{"formula": "Cu3Sn", "sg": "P63/mmc, No. 194", "case": "niobium at the tin position, substituted fraction x = 1/6", "xc": "GGA-PBEsol", "remark": "doubtful", "substitutional energy [eV]": 1.41}
{"formula": "Ga7P2As5", "sg": "I-4m2", "case": "Te substituting for As (site 3 of 3), 1 in 10", "xc": "r²SCAN", "lattice parameter a [Å]": 3.997, "c [Å]": 39.61, "average distance from the dopant site to its 4 nearest neighbors [Å]": 2.685, "lattice volume change on a per-atom basis [%]": 2.736}
{"formula": "Hf5Si3", "sg": "P63/mcm, No. 193", "case": "calcium at the hafnium position (15-fold site), substituted fraction x = 1/20", "xc": "OFR2", "near-Fermi-level density of states (DOS, window half-width ≈ 0.4 eV) [states/eV per atom]": 0.479}
{"formula": "InAlAsSb", "sg": "Pmmn, No. 59", "case": "neutral antisite indium on the arsenic sublattice, simulation box of 32 atoms", "xc": "MS-PBEl", "near-Fermi-level density of states (DOS, window half-width ≈ 0.4 eV) [states/eV per atom]": 0.371}
{"formula": "Zr5Te6", "sg": "P-3m1, No. 164", "case": "ruthenium at the zirconium position (site 1 of 4), substituted fraction x = 1/15", "xc": "optB86b-vdW", "near-Fermi-level density of states (DOS, window half-width ≈ 0.4 eV) [states/eV per atom]": 0.699}
{"formula": "MnHfF6", "sg": "Fm-3m, No. 225", "xc": "r2SCAN50", "calculated largest spacing between adjacent energy levels near the Fermi level [eV]": 10.05, "calculated E_LUMO − E_HOMO [eV]": 10.05, "maximum site-projected spin moment [μB]": 4.541}
{"formula": "Fe2PdAl2B2 (1 0 0) surface", "sg": "Cmmm, No. 65", "case": "4.3 Å thick", "xc": "HISS", "calculated bandgap energy [eV]": 0.00}
{"formula": "ZrTiAs2 (11-20) surface", "sg": "R3m, No. 160", "case": "7.3 Å thick", "xc": "GGA-PBEsol", "near-Fermi-level density of states (DOS, window half-width ≈ 0.2 eV) [states/eV per atom]": 0.625}
{"formula": "LaAgCu (0 0 1) surface", "sg": "C2/m, No. 12", "case": "11.5 Å thick", "xc": "GGA-PBEsol", "work function φ [eV]": 3.78}
{"formula": "Ti2IrSi2", "sg": "C2/m, No. 12", "case": "manganese at the iridium position, substituted fraction x = 1/6", "xc": "GGA-PBEsol", "substitutional energy [eV]": 0.83}
{"formula": "Sr3SbBr3", "sg": "Pm-3m, No. 221", "case": "neutral vacancy on the antimony sublattice, 28-atom host supercell, chemical potentials taken from the elemental phases", "xc": "r²SCAN", "E_form [eV]": 4.46}
{"formula": "Cr3C", "sg": "Pnma", "case": "(001) surface, 6.7 Å film", "xc": "MACE-MPA-0 (machine-learned potential)", "surface formation energy [J/m2]": 3.32}
{"formula": "NbNi7", "sg": "P-6m2, No. 187", "xc": "TASK", "remark": "doubtful: the average over energy may be far from the value at the Fermi level itself, and can even change the other way", "near-Fermi-level density of states (DOS, window half-width ≈ 0.4 eV) [states/eV per atom]": 1.312}
{"formula": "VMo2CrN4", "sg": "P-6m2, No. 187", "xc": "MACE-MPA-0 (machine-learned potential)", "frequency of the lowest Γ-point optical mode (negative values denote imaginary frequencies) [cm⁻¹]": 105.6}
{"formula": "V4N2PAs (11-20) surface", "sg": "P-6m2, No. 187", "case": "6.0 Å thick", "xc": "GGA-PBEsol", "surface formation energy [J/m2]": 1.97}
{"formula": "Sr2In3GaO8", "sg": "R-3m", "xc": "HSE", "G_VRH [GPa]": 35.15, "Hill-averaged Young's modulus [GPa]": 97.00, "mixing energy relative to SrIn2O4 and SrGa2O4 in the Fd-3m structure [meV per atom]": 8.211, "ν (Hill average)": 0.380, "vL (polycrystal) [km s⁻¹]": 5.535, "aggregate shear-wave velocity VS [km s⁻¹]": 2.437}
{"formula": "Ca2MnI6", "case": "S substituting for I in a sheet, 1 in 24", "xc": "GGA-PBEsol", "total spin moment per cell [μB]": 19, "maximum site-projected spin moment [μB]": 4.500}
{"formula": "SrNiO3 (10-10) surface", "sg": "P63mc, No. 186", "case": "9.3 Å thick", "xc": "HSE", "calculated smallest valence-to-conduction band gap at the same k-point [eV]": 3.407}
{"formula": "LaNi2Ga5", "sg": "Immm, No. 71", "xc": "GGA-PBEsol", "calculated bandgap energy [eV]": 0.00}
{"formula": "Al2TiO5", "sg": "Cmc21, No. 36", "case": "zinc at the aluminum position (site 1 of 2), substituted fraction x = 1/12", "xc": "AM05", "total spin moment per cell [μB]": 1, "maximum site-projected spin moment [μB]": 0.202}
{"formula": "Sc2GaAl2N5", "sg": "R-3m, No. 166", "case": "tin at the gallium position, substituted fraction x = 1/4", "xc": "AM05", "remark": "doubtful: it includes the strain energy of another functional's geometry", "substitutional energy [eV]": 2.13}
{"formula": "scheelite-type BaMoO4 (0 0 1) surface", "sg": "I41/a, No. 88", "case": "12.6 Å thick", "xc": "GGA-PBEsol", "EA [eV]": 2.98}
{"formula": "NaCoNi2O6 (1 0 0) surface", "sg": "C2/m, No. 12", "case": "9.3 Å thick", "xc": "HSE12s", "remark": "doubtful: it includes the strain energy of another functional's geometry", "surface formation energy [J/m2]": 1.76}
{"formula": "Be2HgZnS4", "sg": "Cm, No. 8", "xc": "MACE-MPA-0 (machine-learned potential)", "frequency of the lowest Γ-point optical mode (negative values denote imaginary frequencies) [cm⁻¹]": 41.71}
{"formula": "fluorite-type RaF2 (1 1 0) surface", "case": "9.0 Å thick", "xc": "HISS", "remark": "doubtful: it includes the strain energy of another functional's geometry", "surface formation energy [J/m2]": 0.41}
{"formula": "Ga4Al3P3As4", "sg": "R3m, No. 160", "case": "neutral vacancy on the arsenic sublattice (site 3 of 4), simulation box of 42 atoms", "xc": "r²SCAN", "total spin moment per cell [μB]": 1, "maximum site-projected spin moment [μB]": 0.109}
{"formula": "KLiS", "sg": "P63/mmc", "case": "Br substituting for S, 1 in 8", "xc": "DD-PBE0", "calculated largest spacing between adjacent energy levels near the Fermi level [eV]": 3.377, "calculated E_LUMO − E_HOMO [eV]": 0.000}
{"formula": "CoCuAl4", "sg": "P3m1, No. 156", "case": "neutral vacancy on the cobalt sublattice, 24-atom host supercell, chemical potentials taken from the elemental phases", "xc": "GGA-PBEsol", "E_form [eV]": 1.31}
{"formula": "Ti4RuCoCu2 (1 1 0) surface", "sg": "P4mm, No. 99", "case": "8.6 Å thick", "xc": "GGA-PBEsol", "magnetic moment per atom [Bohr magnetons per atom]": 0.05}
{"formula": "Th5Pb3", "sg": "P63/mcm", "case": "Mg substituting for Pb, 1 in 12", "xc": "r²SCAN", "substitutional energy [eV]": 1.89}
{"formula": "Ruddlesden-Popper Ba2ZrO4", "sg": "I4/mmm, No. 139", "case": "silicon at the oxygen position (next to 1 Zr), substituted fraction x = 1/20", "xc": "MACE-MPA-0+D3(BJ) (machine-learned potential)", "substitutional energy [eV]": 7.92}
{"formula": "CdZn2Se3 (0 1 0) surface", "sg": "Cc, No. 9", "case": "6.1 Å thick", "xc": "HISS", "calculated smallest valence-to-conduction band gap at the same k-point [eV]": 3.016}